Simulation summary

crystal & space group & system & method & remark & result \\
\hline
Ti$_3$SiO$_8$ & C2/m, monoclinic & -2% biaxial strain in the (001) plane & PET-OMat-S+D3(BJ) (machine-learned potential) & - & strain energy 9.101 meV atom⁻¹; average in-plane stress (σ$_{xx}$ + σ$_{yy}$)/2 (tensile > 0) -7.177 GPa \\
wurtzite ZnO & P63mc & +0.8% uniaxial strain along [1-100] & PBE+U & - & strain energy 0.235 meV atom⁻¹; uniaxial normal stress (compression negative) 1.056 GPa \\
Mo2Se3Te & Imm2 & -0.75% biaxial strain in the (010) plane & PBE+D3(BJ) & - & strain energy 1.604 meV atom⁻¹; average in-plane stress (σ$_{xx}$ + σ$_{yy}$)/2 (tensile > 0) -1.537 GPa \\
Al$_5$InAs$_3$P$_3$ & P1, triclinic & +3.6% uniaxial strain along [100], other dimensions held & GFN1-xTB (tight binding) & - & strain energy 9.190 meV atom⁻¹; uniaxial normal stress (compression negative) 3.648 GPa \\
tetragonal rutile SnO$_2$ & - & +3% biaxial strain in the (001) plane & PBE & - & strain energy 17.25 meV atom⁻¹; average in-plane stress (σ$_{xx}$ + σ$_{yy}$)/2 (tensile > 0) 7.006 GPa \\
RhCuAl$_4$ & I422, tetragonal & -1% uniaxial strain along [110] & MACE-MPA-0 (machine-learned potential) & - & strain energy 0.822 meV atom⁻¹; uniaxial normal stress (compression negative) -1.716 GPa \\
Ba$_3$Sn$_2$TiO$_9$ & P4/mmm, tetragonal & -0.8% biaxial strain in the (100) plane & PET-MAD-S 1.6+D3(BJ) (machine-learned potential) & - & strain energy 1.874 meV atom⁻¹; average in-plane stress (σ$_{xx}$ + σ$_{yy}$)/2 (tensile > 0) -2.852 GPa \\
KLaSn$_2$O$_6$ & P4/mmm, tetragonal & +2.4% biaxial strain in the (001) plane & PBEsol & - & strain energy 14.21 meV atom⁻¹; average in-plane stress (σ$_{xx}$ + σ$_{yy}$)/2 (tensile > 0) 6.828 GPa \\
Al2AsP & P3m1 & -1.5% biaxial strain in the (10-10) plane & SevenNet-0 (machine-learned potential) & - & strain energy 4.283 meV atom⁻¹; average in-plane stress (σ$_{xx}$ + σ$_{yy}$)/2 (tensile > 0) -2.064 GPa \\
ordered WS$_{0.5}$Se$_{1.5}$ & P$\bar{6}$m2, hexagonal & -2% uniaxial strain along [11-20] & PET-MAD-S 1.6+D3(BJ) (machine-learned potential) & - & strain energy 5.055 meV atom⁻¹; uniaxial normal stress (compression negative) -4.089 GPa \\
Mg$_2$TiSiO$_6$ & R3, rhombohedral & +1% uniaxial strain along [0001] & LDA & - & strain energy 0.863 meV atom⁻¹; uniaxial normal stress (compression negative) 2.856 GPa \\
WCo$_3$PtNi$_3$ & P$\bar{4}$m2, tetragonal & +2% uniaxial strain along [110] & CHGNet 0.3.0 (machine-learned potential) & - & strain energy 2.036 meV atom⁻¹; uniaxial normal stress (compression negative) 2.813 GPa \\
layered perovskite Sr$_2$VO$_4$ & - & -1.5% biaxial strain in the (110) plane & PET-OMat-S (machine-learned potential) & - & strain energy 5.038 meV atom⁻¹; average in-plane stress (σ$_{xx}$ + σ$_{yy}$)/2 (tensile > 0) -3.950 GPa \\
Zr$_5$CN$_4$ & C2/m, monoclinic & +1% biaxial strain in the (100) plane & MACE-MPA-0 (machine-learned potential) & - & strain energy 3.685 meV atom⁻¹; average in-plane stress (σ$_{xx}$ + σ$_{yy}$)/2 (tensile > 0) 4.698 GPa \\
Bi$_2$Te$_3$ & R$\bar{3}$m, rhombohedral & +0.75% biaxial strain in the (0001) plane & GFN1-xTB (tight binding) & - & strain energy 0.459 meV atom⁻¹; average in-plane stress (σ$_{xx}$ + σ$_{yy}$)/2 (tensile > 0) 0.306 GPa \\
Ag5FCl4 & I4/mmm & +3% biaxial strain in the (100) plane, other dimensions held & PBEsol & - & strain energy 11.78 meV atom⁻¹; average in-plane stress (σ$_{xx}$ + σ$_{yy}$)/2 (tensile > 0) 3.005 GPa \\
ordered SnS$_{0.5}$Se$_{0.5}$ & Amm2, orthorhombic & -1% biaxial strain in the (001) plane & rev-vdW-DF2 & - & strain energy 2.152 meV atom⁻¹; average in-plane stress (σ$_{xx}$ + σ$_{yy}$)/2 (tensile > 0) -1.315 GPa \\
cubic Cs2LiSbI6 & #225 & +1.5% biaxial (001) strain at constant perpendicular cell length & SevenNet-0 (machine-learned potential) & - & strain energy 1.564 meV atom⁻¹; average in-plane stress (σ$_{xx}$ + σ$_{yy}$)/2 (tensile > 0) 0.353 GPa \\
SnSi3O8 & C2/m & -1% uniaxial strain along [010] & PBE & - & strain energy 1.382 meV atom⁻¹; uniaxial normal stress (compression negative) -4.815 GPa \\
ZrSn$_2$GeSi$_2$N$_8$ & Pm, monoclinic & -4.5% uniaxial strain along [001], other dimensions held & MACE-MPA-0 (machine-learned potential) & - & strain energy 12.19 meV atom⁻¹; uniaxial normal stress (compression negative) -4.454 GPa \\
ordered W$_{0.5}$Mo$_{0.5}$O$_3$ & Fm$\bar{3}$m, cubic & +0.5% uniaxial strain along [111] & PBE & - & strain energy 0.197 meV atom⁻¹; uniaxial normal stress (compression negative) 0.912 GPa \\
ordered Sn$_{0.75}$Ge$_{0.25}$O$_2$ & Immm, orthorhombic & +2.25% shear strain between [010] and [100] & PBE & - & strain energy 1.940 meV atom⁻¹; shear stress component 2.338 GPa \\
In$_5$AlP$_2$As$_4$ & Pm, monoclinic & -2.4% biaxial strain in the (001) plane, other dimensions held & PET-MAD-S 1.6 (machine-learned potential) & - & strain energy 14.75 meV atom⁻¹; average in-plane stress (σ$_{xx}$ + σ$_{yy}$)/2 (tensile > 0) -3.902 GPa \\
ordered MoS$_{0.5}$Se$_{1.5}$ & - & two-dimensional structure, +2% uniaxial strain along a shortest lattice vector & SevenNet-0 (machine-learned potential) & - & strain energy 2.578 meV atom⁻¹; uniaxial stress (tension positive) 1.320 N/m \\
MnFe2Ni3 & P2/m & -0.75% biaxial strain in the (001) plane & SevenNet-l3i5 (machine-learned potential) & - & strain energy 1.644 meV atom⁻¹; average in-plane stress (σ$_{xx}$ + σ$_{yy}$)/2 (tensile > 0) -3.185 GPa \\
KLaPdO$_3$ & C2/m, monoclinic & +1.6% biaxial strain in the (010) plane & PBE & - & strain energy 3.145 meV atom⁻¹; average in-plane stress (σ$_{xx}$ + σ$_{yy}$)/2 (tensile > 0) 2.051 GPa \\
Nb2WMo2 & R-3m & -2% biaxial strain in the (0001) plane & PBEsol & doubtful & strain energy 14.54 meV atom⁻¹ \\
ordered In$_{0.5}$Ga$_{0.5}$Sb & P3m1, trigonal & +1.5% uniaxial strain along [1-100] & PBE & - & strain energy 1.354 meV atom⁻¹; uniaxial normal stress (compression negative) 0.903 GPa \\
IrPtCo$_2$Cu$_2$ & P3m1, trigonal & +1.5% uniaxial strain along [0001], other dimensions held & SevenNet-l3i5 (machine-learned potential) & - & strain energy 2.908 meV atom⁻¹; uniaxial normal stress (compression negative) 4.733 GPa \\
W2Mo & P-3m1 & +0.75% biaxial strain in the (0001) plane & PET-MAD-S 1.6 (machine-learned potential) & - & strain energy 2.165 meV atom⁻¹; average in-plane stress (σ$_{xx}$ + σ$_{yy}$)/2 (tensile > 0) 2.908 GPa \\
Sr$_3$TiRuO$_7$ & I4mm, tetragonal & -3% biaxial strain in the (110) plane & SevenNet-l3i5 (machine-learned potential) & - & strain energy 19.89 meV atom⁻¹; average in-plane stress (σ$_{xx}$ + σ$_{yy}$)/2 (tensile > 0) -8.272 GPa \\
TaRu$_2$Al & P4/mmm, tetragonal & +0.75% shear strain between [100] and [001] & PET-OMAD-S (machine-learned potential) & - & strain energy 0.298 meV atom⁻¹; shear stress component 0.870 GPa \\